yttrium gallium germanide Y5Ga2Ge2 in Cm by optB88-vdW => DOS within ~0.4 eV of E_F 0.715 states/eV per atom
magnesium platinum silicide MgPt2Si2 in C2/m, neutral carbon interstitial (C_i), 30-atom cell by HSE03 => DOS within ~0.4 eV of E_F 0.223 states/eV per atom
A15 Cr₃Ir, Bi substitutional on Ir, 1 out of 8 by PBEsol => DOS within ~0.4 eV of E_F 1.274 states/eV per atom
Mn5Si3-type Zr5Si3 in P63/mcm, Cr substituting for Zr (8-fold site), 5% Cr by PBEsol => DOS within ~0.4 eV of E_F 0.566 states/eV per atom
intermetallic Ag3In in I4/mmm, substitutional gallium on the indium site (Ga_In), 20% Ga by HSE06 (remark: doubtful: the k-mesh, or the interpolation on it, may be too coarse) => DOS within ~0.4 eV of E_F 0.246 states/eV per atom
intermetallic Pd9CuBi2 in P4/mmm by PBEsol => DOS within ~0.4 eV of E_F 0.677 states/eV per atom
titanium indium nitride Ti6In2N in P4/mmm by BLYP => DOS within ~0.4 eV of E_F 1.253 states/eV per atom
intermetallic YRuGa3 in Pm-3m, substitutional aluminum on the gallium site (Al_Ga) (14-fold site), 1 in 18 by HSE06 => DOS within ~0.4 eV of E_F 0.333 states/eV per atom